Calculated properties

Crystal, Case, Method, Remark, Formation energy spread (1σ) over sites at charge +1 [eV]
one F atom replacing one O atom in amorphous Ga-Zn oxide (Ga:Zn atomic ratio 1:5), "Fermi level at the CB minimum, reservoirs ½F2 and ½O2", HISS, a learned potential made the glass; not checked against measurements, 0.38